We ran PBEsol on tetragonal Mg-Y-Sc-Pd compound MgYScPd3 in I4/mmm and found that its formation energy is -0.8 eV/atom.